Within r2SCAN+rVV10 shifted to the HSE06 gap, rhombohedral (CH$_6$N$_3$)(BF$_4$) [R3m, rhombohedral] is found to have a n$_{⊥c}$ (λ = 589 nm) of 1.53 and a refractive index n$_c$ at 589 nm of 1.39.
Within r2SCAN+rVV10 shifted to the HSE06 gap, RuBrCl6 [C2/c] is found to have a refractive index at 22° from [001] at a wavelength of 589 nm of 2.56, a refractive index along the b axis at 589 nm of 2.18 and a refractive index for 589 nm light polarised at an angle of 11° to the a-axis of 2.89.
monoclinic C$_2$H$_{16}$B$_9$N [P2$_1$, monoclinic] was studied in r2SCAN+rVV10 shifted to the HSE06 gap, where its refractive index for 589 nm light polarised at an angle of 26° to the a-axis equals 1.72, its refractive index along the b axis at 589 nm equals 1.81 and its refractive index at 26° from [001] at a wavelength of 589 nm equals 2.01.
tavorite-type lithium iron fluorosulphate was studied in r2SCAN+U shifted to the HSE06 gap, where its refractive index at 15° from [001] at a wavelength of 589 nm equals 1.62, its refractive index for 589 nm light polarised at an angle of 56° to the a-axis equals 1.63 and its refractive index for 589 nm light polarised at an angle of 39° to the a-axis equals 1.64.
monoclinic Na$_2$Ca$_3$Si$_3$O$_{10}$ [C2/c, monoclinic] was studied in r2SCAN shifted to the HSE06 gap, where its refractive index at 35° from [001] at a wavelength of 589 nm equals 1.61, its refractive index along the b axis at 589 nm equals 1.62 and its refractive index for 589 nm light polarised at an angle of 38° to the a-axis equals 1.63.
Rb3U2O7 [Cmcm] was studied in r2SCAN+U shifted to the HSE06 gap, where its n$_a$(589 nm) equals 1.98, its refractive index along the b axis at 589 nm equals 2.00 and its refractive index n$_c$ at 589 nm equals 1.98.
monoclinic Rb$_3$KAs$_2$O$_5$ [Cm, monoclinic] was studied in r2SCAN shifted to the HSE06 gap, where its refractive index for 589 nm light polarised at an angle of 28° to the a-axis equals 1.70, its refractive index along the b axis at 589 nm equals 1.76 and its refractive index at 38° from [001] at a wavelength of 589 nm equals 1.78.
CdAl2Se2S2 [C2] was studied in r2SCAN shifted to the HSE06 gap, where its refractive index along the b axis at 589 nm equals 2.34, its refractive index for 589 nm light polarised at an angle of 10° to the a-axis equals 2.35 and its refractive index at 54° from [001] at a wavelength of 589 nm equals 2.40.
tetragonal AgCd$_2$AlSe$_4$ [I$\bar{4}$2m, tetragonal] was studied in r2SCAN+rVV10 shifted to the HSE06 gap, where its n$_{⊥c}$ (λ = 589 nm) equals 2.76 and its refractive index n$_c$ at 589 nm equals 2.69.
Within r2SCAN+U shifted to the HSE06 gap, monoclinic Ce$_4$Mn$_4$O$_{11}$ [Pm, monoclinic] is found to have a refractive index for 589 nm light polarised at an angle of 3° to the b-axis of 2.28, a refractive index for 589 nm light polarised at an angle of 44° to the a-axis of 2.81 and a refractive index at 44° from [001] at a wavelength of 589 nm of 2.90.
monoclinic MnFeF$_5$ [C2/c, monoclinic] was studied in r2SCAN+U shifted to the HSE06 gap, where its refractive index n$_c$ at 589 nm equals 1.56, its refractive index along the b axis at 589 nm equals 1.70 and its refractive index n at 589 nm for polarisation normal to (100) equals 1.76.
Within r2SCAN+rVV10 shifted to the HSE06 gap, monoclinic Na$_3$Sc$_2$PuTe$_6$ [C2/m, monoclinic] is found to have a refractive index at 589 nm approximately along c* of 2.82, a refractive index for 589 nm light polarised at an angle of 21° to the a-axis of 3.42 and a refractive index for 589 nm light polarised at an angle of 21° to the b-axis of 3.48.
TbFeO3 [Pnma] was studied in r2SCAN+U shifted to the HSE06 gap, where its n$_a$(589 nm) equals 2.29, its refractive index along the b axis at 589 nm equals 2.24 and its refractive index n$_c$ at 589 nm equals 2.27.
monoclinic Ba$_2$PbB$_2$S$_6$ [C2/m, monoclinic] was studied in r2SCAN+rVV10 shifted to the HSE06 gap, where its refractive index at 9° from [001] at a wavelength of 589 nm equals 2.35, its refractive index at 589 nm for light polarized almost perpendicular to the bc plane equals 2.57 and its refractive index along the b axis at 589 nm equals 2.67.
monoclinic Tl$_2$Ag$_2$PuSe$_4$ [C2/m, monoclinic] was studied in r2SCAN+rVV10 shifted to the HSE06 gap, where its refractive index for 589 nm light polarised at an angle of 32° to the a-axis equals 2.80, its refractive index for 589 nm light polarised at an angle of 32° to the b-axis equals 2.92 and its refractive index at 589 nm approximately along c* equals 3.00.
Within r2SCAN+rVV10 shifted to the HSE06 gap, trigonal TlPbYBr$_6$ [P$\bar{3}$1c, trigonal] is found to have a n$_{⊥c}$ (λ = 589 nm) of 2.09 and a refractive index n$_c$ at 589 nm of 2.04.
Within r2SCAN+rVV10 shifted to the HSE06 gap, Na3Y2PuTe6 [C2/m] is found to have a refractive index at 589 nm approximately along c* of 2.56, a refractive index for 589 nm light polarised at an angle of 33° to the b-axis of 2.84 and a refractive index for 589 nm light polarised at an angle of 33° to the a-axis of 2.88.
Ca2PaNpO8 [P2/m] was studied in r2SCAN shifted to the HSE06 gap, where its refractive index at 22° from [001] at a wavelength of 589 nm equals 2.27, its refractive index for 589 nm light polarised at an angle of 27° to the a-axis equals 2.56 and its refractive index along the b axis at 589 nm equals 2.71.
Within r2SCAN+rVV10 shifted to the HSE06 gap, monoclinic C$_6$H$_{14}$Cl$_2$N$_2$O$_2$Pt [Pc, monoclinic] is found to have a refractive index n at 589 nm for polarisation normal to (100) of 1.70, a refractive index along the b axis at 589 nm of 1.78 and a refractive index n$_c$ at 589 nm of 1.87.
Within r2SCAN+U shifted to the HSE06 gap, AlVWO6 [P-31c] is found to have a n$_{⊥c}$ (λ = 589 nm) of 2.37 and a refractive index n$_c$ at 589 nm of 2.31.
C15H10AgN5O4 [P2_1, #4] was studied in r2SCAN+rVV10 shifted to the HSE06 gap, where its refractive index for 589 nm light polarised at an angle of 17° to the a-axis equals 1.65, its refractive index along the b axis at 589 nm equals 2.05 and its refractive index at 17° from [001] at a wavelength of 589 nm equals 2.11.
Within r2SCAN+rVV10 shifted to the HSE06 gap, orthorhombic C$_{12}$H$_8$N$_4$O [Fdd2, orthorhombic] is found to have a n$_a$(589 nm) of 1.71, a refractive index along the b axis at 589 nm of 1.80 and a refractive index n$_c$ at 589 nm of 1.96.
Within r2SCAN+U+rVV10 shifted to the HSE06 gap, monoclinic Ca$_2$MnSnCl$_8$ [P2/m, monoclinic] is found to have a refractive index for 589 nm light polarised at an angle of 39° to the a-axis of 1.87, a refractive index at 38° from [001] at a wavelength of 589 nm of 1.90 and a refractive index along the b axis at 589 nm of 1.94.
rhombohedral RbTlGa$_2$Cl$_8$ [R$\bar{3}$, rhombohedral] was studied in r2SCAN+rVV10 shifted to the HSE06 gap, where its n$_{⊥c}$ (λ = 589 nm) equals 1.75 and its refractive index n$_c$ at 589 nm equals 1.77.
Within r2SCAN shifted to the HSE06 gap + SOC, monoclinic Tl$_3$I$_2$Cl [C2/c, monoclinic] is found to have a refractive index along the b axis at 589 nm of 2.63, a refractive index n$_c$ at 589 nm of 2.64 and a refractive index n at 589 nm for polarisation normal to (100) of 2.65.
Cu3AuF8 [P-1] was studied in r2SCAN shifted to the HSE06 gap, where its refractive index for 589 nm light polarised at an angle of 45° to the a-axis equals 1.63, its refractive index at 41° from [001] at a wavelength of 589 nm equals 1.86 and its refractive index along the b axis at 589 nm equals 1.95.
monoclinic Bi$_2$NiSnO$_6$ [P2$_1$/c, monoclinic] was studied in r2SCAN+U shifted to the HSE06 gap, where its refractive index along the b axis at 589 nm equals 2.43, its refractive index at 7° from [001] at a wavelength of 589 nm equals 2.46 and its refractive index at 589 nm for light polarized almost perpendicular to the bc plane equals 2.47.
Within r2SCAN shifted to the HSE06 gap, rhombohedral Li$_3$CmSe$_3$ [R$\bar{3}$, rhombohedral] is found to have a n$_{⊥c}$ (λ = 589 nm) of 2.31 and a refractive index n$_c$ at 589 nm of 2.32.
monoclinic Ag$_2$Cr$_2$AsS$_6$ [C2/m, monoclinic] was studied in r2SCAN shifted to the HSE06 gap, where its refractive index n$_c$ at 589 nm equals 3.27, its refractive index along the b axis at 589 nm equals 4.02 and its refractive index n at 589 nm for polarisation normal to (100) equals 4.30.
monoclinic TmAcW$_2$N$_6$ [C2/c, monoclinic] was studied in r2SCAN shifted to the HSE06 gap, where its refractive index for 589 nm light polarised at an angle of 31° to the a-axis equals 2.60, its refractive index along the b axis at 589 nm equals 2.68 and its refractive index at 48° from [001] at a wavelength of 589 nm equals 2.75.
Within r2SCAN+rVV10 shifted to the HSE06 gap, trigonal TlTmSnBr$_6$ [P312, trigonal] is found to have a n$_{⊥c}$ (λ = 589 nm) of 2.16 and a refractive index n$_c$ at 589 nm of 2.09.
ScPSe2S2 [P-1] was studied in r2SCAN+rVV10 shifted to the HSE06 gap, where its refractive index at 589 nm approximately along c* equals 2.51, its refractive index for 589 nm light polarised at an angle of 16° to the b-axis equals 2.82 and its refractive index for 589 nm light polarised at an angle of 4° to the a-axis equals 2.88.